Calculated properties

LiMn5N6(10-1) surface (C2/m, No. 12), slab: large by RPBE -> E_ads(H) from RPBE -0.67 eV
ZrN(10-10) surface (P6_3/mmc, No. 194), slab: large by RPBE -> E_ads(H) from RPBE -0.83 eV
BaSrTeS(11-20) surface (R3m, No. 160) by RPBE (remark: relaxed again to a volume 11% larger than its try's) -> E_ads(H) from RPBE 1.32 eV
NiCu2Sn3 (P63/mmc), (10-10) surface, slab: large by RPBE -> E_ads(H) from RPBE -0.21 eV, E_ads(S) from RPBE -0.69 eV, ΔE_H* − ΔE_S* (RPBE) 0.48 eV
Pd5AgBe4(001) surface (P4/mmm, No. 123) by RPBE -> E_ads(H) from RPBE -0.13 eV, E_ads(S) from RPBE -1.11 eV, ΔE_H* − ΔE_S* (RPBE) 0.98 eV
Mo5As4 (I4/m), (110) surface, slab: large by RPBE -> E_ads(H) from RPBE 0.11 eV, E_ads(N) from RPBE 0.41 eV, ΔE_H* − ΔE_N* (RPBE) -0.31 eV
L21 Co2ZnGe(110) surface, slab: large by RPBE -> E_ads(H) from RPBE -0.54 eV, E_ads(S) from RPBE -1.47 eV, ΔE_H* − ΔE_S* (RPBE) 0.93 eV
Nb4N5(001) surface (I4/m, No. 87) by RPBE -> E_ads(H) from RPBE 0.02 eV
Ni8PdPt3Ir4O32 (Pmm2), (010) surface, slab: large by RPBE -> E_ads(H) from RPBE -1.87 eV
YPaAs2(10-14) surface (R-3m, No. 166), slab: large by RPBE -> E_ads(H) from RPBE 0.16 eV, RPBE adsorption energy of CO -1.19 eV, H adsorption energy minus CO adsorption energy (RPBE) 1.35 eV
Rh4HgZnTe2(001) surface (P4mm, No. 99), slab: large by RPBE -> E_ads(H) from RPBE -0.19 eV, RPBE adsorption energy of OOH 4.67 eV, H adsorption energy minus OOH adsorption energy (RPBE) -4.85 eV
LaAg2Cd8Tl(0001) surface (R-3m, No. 166) by RPBE (remark: relaxed again to a volume 10% larger than its try's) -> E_ads(H) from RPBE 0.03 eV, RPBE adsorption energy of CO -0.61 eV, H adsorption energy minus CO adsorption energy (RPBE) 0.64 eV